Computed values

At the r²SCAN+rVV10 level, O2 adsorbed on fluorinated rutile TiO2(110), with 5.2 terminal F and 5.2 bridging F per nm² (coverage 0.87 per nm², intact) (remark: the surface is metastable, as it has a lower form) shows a net Bader charge on the adsorbate of 0.00 e, a vacuum level shift on adsorption of -0.04 eV and a magnitude of the adsorbate's Hirshfeld spin moment of 1.99 μB. According to HSE06 ΔSCF, a Si atom (bonded to 2 O at 1.62 to 1.64 Å and 2 Si at 2.33 Å; 0.7 Å into the Si from the interface) in a stack of nitrided SiO2 on Si(001) (remark: atoms' shifts narrowly missed their lab check; one small model of the interface; the frozen core made Si's shifts 12% too large in test molecules) has a core-level Si 2p binding-energy shift (relative to the mean line inside the Si) of 1.72 eV. According to DFT-r2SCAN, C substituting for Si at the tetragonal MoSi₂(110)/Ti-terminated TiN(111) coincidence interface (1 solute per 0.71 nm², 4:9 surface unit cell match, twist angle 0.1°, TiN strain 0.9% and 0.6%) (remark: not checked against measurements; an idealized interface, with no sites tried inside the TiN; the solute relaxes over 1 Å off that site) has a segregation energy from a substitutional site in bulk MoSi2 (negative if bound) (most stable site) of -2.05 eV. According to HSE06 on r²SCAN geometries, an H atom (of a hydroxyl; nearest O at 0.977 and 2.07 Å; its O has Zn at 2.11 Å (which has 4 O), In at 2.26 Å (6 O), In at 2.28 Å (5 O)) at interstitial H (charge +1; as a hydroxyl; nearest metals In at 2.6 Å, In at 2.7 Å, Zn at 2.9 Å, In at 2.9 Å and In at 3.1 Å) in amorphous 3:1:1 indium-gallium-zinc oxide (remark: such values missed their lab check, which had only other elements; a learned potential made the glass) has a quadrupole coupling C_Q of ²H of 0.263 MHz and a field-gradient asymmetry η of 0.07. At the B2GP-PLYP-D3(BJ)//ωB97X-D3(BJ) level, the gas-phase ion-pair formation e⁻ + Ta(CH2Ph)Cl4 → TaCl4⁻ + CH2Ph⁺ + e⁻ (remark: not checked against measurements; a ground state's spin is unsure) shows a thermochemical threshold energy at 0 K of 7.66 eV. At the harmonic transition-state theory on r²SCAN+rVV10//rev-vdW-DF2 level, splitting off of C from adsorbed CNH, leaving adsorbed NH, on Si-terminated tetragonal MoSi₂(112) (remark: the same calculation in rev-vdW-DF2 missed its lab check on barriers; the surface itself rearranges; the barrier may be too low, as DFT didn't follow the whole path) shows a log10 of the backward rate constant in s⁻¹ (300 °C, per site at unit coverages) of 2.6. According to scalar-relativistic r²SCAN, a pair of neutral Ca and Sc atoms in vacuum (lowest-energy state found, with respect to the isolated atoms) (remark: not checked against measurements) has an interaction energy (1.1 Å apart) of 57.67 eV, an interaction energy (1.2 Å apart) of 39.21 eV, an interaction energy (1.3 Å apart) of 26.73 eV, an interaction energy (1.4 Å apart) of 18.12 eV, an interaction energy (1.5 Å apart) of 12.18 eV and an interaction energy (1.6 Å apart) of 8.139 eV. At the RPBE//rev-vdW-DF2 level, TiBr₄* + AlH₃* -> AlH₃Br* + TiBr₃* on γ-TiAl(110) with Al termination (remark: this method puts whole depositions too far uphill; a bond is so stretched that an adsorbate may be little more than its pieces; may include the slab's own magnetism) shows a reaction energy (each species adsorbed separately) of -0.49 eV. At the r²SCAN-D4//ωB97X-D3(BJ) level, the gas-phase ion-pair formation e⁻ + AlEt3 → AlEt2⁺ + C2H5⁻ + e⁻ (remark: not checked against measurements) shows a thermochemical threshold energy at 0 K of 9.55 eV. At the ωB97M-V/SMD//B3LYP-D4 with 12 explicit outer waters level, [Cu(C₄H₃O₆)(H₂O)₃]- in aqueous media (square pyramidal, doublet, ligand bound by 1 alcohol O and 1 carboxyl O, protonated at alcohol O; ligand, in any protonation state: L-tartrate) shows a total intrinsic atomic orbital charge on the outer waters of -0.22 e. According to transition-state theory with Eckart tunneling on ωB97M-V//ωB97X-D3(BJ), the gas-phase abstraction MoH2Cp2 + CH3 → MoHCp2 + CH4 (remark: not checked against measurements) has a log10 of the rate constant in cm³ molecule⁻¹ s⁻¹ (100 °C, high-pressure limit) of -13.2, a log10 of the rate constant in cm³ molecule⁻¹ s⁻¹ (200 °C, high-pressure limit) of -13.0, a log10 of the rate constant in cm³ molecule⁻¹ s⁻¹ (300 °C, high-pressure limit) of -12.8 and a log10 of the rate constant in cm³ molecule⁻¹ s⁻¹ (400 °C, high-pressure limit) of -12.6. At the DFT-PBEsol level, the point defect Mn_Sc in L12 Al₃Sc (remark: not checked against measurements) shows an isotropic principal value of the elastic dipole (positive if it expands the crystal) of -4.8 eV. At the ωB97M-V//ωB97X-D3(BJ) level, gaseous SnMeBr2⁺ (cation of: dibromo(methyl)tin) shows a ground-state spin multiplicity of 1. According to optB88-vdW//rev-vdW-DF2, the reaction Al(N(CH3)2)2(Me-amd)* → Al(N(CH3)2)2* + Me-amd* on Al/Rh-terminated RhAl(110) (Me-amd: N,N'-dimethylacetamidinate) (remark: the same calculation in rev-vdW-DF2 missed its lab check; the barrier may be far too high, as the path may not begin at the reactant's lowest pose) has an activation barrier from the adsorbed reactant of 0.45 eV and an energy of the transition state relative to the gas-phase reactant of -2.27 eV. At the DFT-HSE06 level, HfWSi (Pnma) (r2SCAN structure, axes b < a < c) shows a ballistic conductance per area (across the (001) plane) of 0.344 ×10¹⁵ S/m², a ballistic conductance per area (across the (100) plane) of 0.392 ×10¹⁵ S/m², a ballistic conductance per area (across the (010) plane) of 0.283 ×10¹⁵ S/m², a ballistic conductance per area (across the (110) plane) of 0.302 ×10¹⁵ S/m², a ballistic conductance per area (across the (101) plane) of 0.368 ×10¹⁵ S/m² and a ballistic conductance per area (across the (011) plane) of 0.285 ×10¹⁵ S/m². At the rev-vdW-DF2//r²SCAN+rVV10 level, the etch reaction ZnF2(s) + TMEDA(g) → ZnF2(TMEDA)(g) (TMEDA = tetramethylethylenediamine) of bulk ZnF2 (P42/mnm) (remark: only r2SCAN+rVV10 has a lab check's verdict) shows an overall reaction energy per atom removed of 0.53 eV.